First-principles data

formula	symmetry	case	functional	remark	result
AcFeO6Cl	P312	-	rSCAN	doubtful: the average over energy may be far from the value at the Fermi level itself, and can even change the other way	density of electronic states g(E) within roughly 0.2 eV on either side of the Fermi level 0.250 states/eV per atom
NiAgIr3	Cm	at the lattice parameters of NiAgCu3	PBEsol	-	density of electronic states g(E) within roughly 0.2 eV on either side of the Fermi level 1.005 states/eV per atom
Ag2Si3	P-3m1	-	SCAN	-	density of electronic states g(E) within roughly 0.2 eV on either side of the Fermi level 0.259 states/eV per atom
Rh3ReAs4	Pm	-1% biaxial strain in the (001) plane	r2SCAN	-	density of electronic states g(E) within roughly 0.2 eV on either side of the Fermi level 0.482 states/eV per atom; strain energy per atom 2.551 meV atom⁻¹; mean in-plane stress σ∥ (positive = tensile) -2.736 GPa
FeCoPI	-	nanosheet, biaxial strain ε∥ = +1%	r2SCAN	-	density of electronic states g(E) within roughly 0.2 eV on either side of the Fermi level 0.600 states/eV per atom
NbMoS4	R3m	+3% shear strain between [11-20] and [1-100]	LDA	-	density of electronic states g(E) within roughly 0.2 eV on either side of the Fermi level 0.446 states/eV per atom
MoAu3	I4/mmm	-	LDA	-	density of electronic states g(E) within roughly 0.2 eV on either side of the Fermi level 0.953 states/eV per atom; ⟨vF⟩ 2.294 10⁵ m/s; spin polarisation near the Fermi level 31.56 %; maximum spin magnetic moment on a single atom 0.735 Bohr magnetons
Mo3NbCN3	Amm2	at the lattice parameters of Zr3NbCN3	r2SCAN	-	density of electronic states g(E) within roughly 0.2 eV on either side of the Fermi level 0.720 states/eV per atom
Ni3Te4	R-3m	at 20 GPa	optB88-vdW	-	density of electronic states g(E) within roughly 0.2 eV on either side of the Fermi level 0.609 states/eV per atom
Fe6NO	R-3	-	PBEsol+SOC	-	density of electronic states g(E) within roughly 0.2 eV on either side of the Fermi level 0.981 states/eV per atom; maximum spin magnetic moment on a single atom 1.953 Bohr magnetons; maximum on-site orbital magnetic moment (absolute value) 0.033 Bohr magnetons
Ag3Sn2	C2/m	-	r2SCAN+SOC	-	density of electronic states g(E) within roughly 0.2 eV on either side of the Fermi level 0.318 states/eV per atom
Sc3PtCu2Al3	P-62m	-	AM05	-	density of electronic states g(E) within roughly 0.2 eV on either side of the Fermi level 0.568 states/eV per atom